Computed values

CsLiO4PRb (#62); r2SCAN; theoretical band gap: 4.82 eV
Mg2ZnBeTe4 (I-4); HSE06; theoretical band gap: 3.11 eV
CdSiSb2 (I-42d); HSE06; theoretical band gap: 0.84 eV
MgSeO3·3H2O (#198); r2SCAN; theoretical band gap: 5.54 eV
AlHf3LiNiPd2Sn2 (#44), start: r²SCAN; GW (G₀W₀@r2SCAN); theoretical band gap: 0.81 eV
Zn8Ge3SiO16 (P-4); r2SCAN; theoretical band gap: 2.74 eV
H6K3O6Yb (#15); HSE06; theoretical band gap: 5.33 eV
CdHf2N2Sc (#194); LDA; theoretical band gap: 0.00 eV
S2Si (#15); HSE06; theoretical band gap: 2.99 eV
F2Mg3O4Si (#2); HSE06; theoretical band gap: 6.71 eV
Li4Al2SbTe2I3 (P-4m2); G0W0 with spin-orbit coupling; theoretical band gap: 2.70 eV
B2Be8Cl5F17 (#6); HSE06; theoretical band gap: 6.38 eV